First-principles data

compound & system & method & remark & result \\
\hline
InGaZnO₄ (amorphous, low density, 5.53 g/cm³) & Zn atom (bonded to 5 O; 3.78 Å from the defect) at an O vacancy holding two H (charge 0; as two H on metals; the missing O was bonded to 4 In; nearest metals In at 2.1 Å, In at 2.3 Å, In at 2.3 Å, In at 2.5 Å and Zn at 3.5 Å) & HSE06 on r2SCAN geometries & such values missed their lab check; a learned potential made the glass; the structure isn't a minimum in HSE06; the sign means little, as η is near 1 & ⁶⁷Zn NMR quadrupolar coupling parameter C_Q -6.3 MHz \\
amorphous indium zinc oxide with an atomic In:Zn ratio of 1:3 & Zn atom (bonded to 4 O; 3.58 Å from the defect) at an O vacancy holding two H (charge 0; as two H on metals; the missing O was bonded to 1 In and 3 Zn; nearest metals Zn at 2.1 Å, Zn at 2.1 Å, Zn at 2.3 Å, In at 2.3 Å and Zn at 3.2 Å) & r²SCAN & such values missed their lab check; a learned potential made the glass & ⁶⁷Zn NMR quadrupolar coupling parameter C_Q 22.4 MHz; EFG tensor asymmetry 0.82 \\